* WAlC2 in P3m1, #156: WC formation enthalpy 0.3 eV/atom
* Ge3C in P-4m2, #115: PBE formation enthalpy 0.5 eV/atom